| Crystal | Symmetry | System | Theory | Remark | Result |
|---|---|---|---|---|---|
| AgIn$_2$SbTe$_2$ | I$\bar{4}$m2 | - | PET-OMat-S (machine-learned potential) | - | K$_0$ 36 GPa |
| Au$_2$Pd$_8$Te | C2/m | (110) surface plane, 11.6 Å thick | r²SCAN | - | specific surface energy 1.46 J m-2 |
| Ni$_3$Pt | R$\bar{3}$m | (10$\bar{1}$0) surface plane, 6.8 Å thick | HISS | - | E$_{vac}$ − E$_F$ 4.68 eV |
| CdHgTe$_4$Zn$_2$ | I$\bar{4}$2m | - | PBEsol+D3 | - | computed energy band gap 0.50 eV |
| 1T-NbSe$_2$ | - | scandium incorporated on the niobium sublattice, dopant: Sc, 11.1% | r2SCAN+D3(BJ) | - | electronic density of states near the Fermi level (within about 0.4 eV) 0.501 states/eV per atom |
| LaPd$_2$Sb$_2$Zr | P$\bar{3}$m1 | (10$\bar{1}$0) surface plane, 7.9 Å thick | rev-vdW-DF2 | doubtful: it includes the strain energy of another functional's geometry | specific surface energy 1.25 J m-2 |
| Bi$_2$Te$_3$ | - | neutral vacancy on the bismuth sublattice (5-fold site) in a sheet, 30-atom supercell | GGA-PBEsol | - | electron affinity χ 4.28 eV |
| CrFrSe$_2$ | R$\bar{3}$m | - | HSE | doubtful: it includes the strain energy of another functional's geometry | ΔE$_f$ -0.97 eV/atom |
| Ag$_2$Ca$_3$Zn | P4/mmm | (101) surface plane, 13.8 Å thick | HSE | - | electronic density of states near the Fermi level (within about 0.2 eV) 0.519 states/eV per atom |
| VMo2 | I4/mmm | neutral Mo vacancy, 27-atom cell | r²SCAN | - | average outward breathing displacement of the defect's nearest neighbours -0.054 Å; max. displacement of host atoms 0.064 Å |
| Ti2Pd2InGa | P-6m2 | neutral Ga-on-In antisite, 36-atom cell, from the pure elements | HSE | doubtful: it includes the strain energy of another functional's geometry | E$_{form}$ -0.74 eV |
| Ca$_3$In$_3$Zn$_8$ | C2/m | cadmium incorporated on the indium sublattice (8-fold site), 1-in-6 replacement | DFT-LDA | - | electronic density of states near the Fermi level (within about 0.4 eV) 0.397 states/eV per atom |